Computed values

formula & space group & case & theory & remark & result \\
\hline
o-HfO2 & Pca21, No. 29 & C-on-O substitution paired with a Sr-on-Hf substitution (C_O–Sr_Hf), lowest-energy configuration for each charge state & HSE06 hybrid DFT & the supercell may bias an open shell's anisotropy; not checked against measurements & lowest principal elastic dipole moment at charge +1 and E_F = E_v (positive sign: defect expands the lattice) 15.7 eV; elastic dipole tensor, middle principal component, q = +1, E_F at VBM, positive if the defect expands the lattice 19.6 eV; highest principal component of the elastic dipole tensor, P_max (charge state +1, Fermi level at the valence band maximum, positive for expansion of the host) 29.4 eV \\
α-cristobalite SiO2(101) with 4.9 single silanols per nm² & - & band of the bend of OH bonded to Si (mixed with the bend of OH bonded to Ru and Si; the higher in wavenumber of 2 such; one mode per cell) at the reacting site after the step O-Ru(C5H5)* + H2O → O-Ru(OH)* + CpH (earlier: RuCp2 binds at O-H and loses Cp as CpH), 1.6 nm² cell & r2SCAN+rVV10 & the product may have lower forms & relative contribution of the named vibration to the band 34 % \\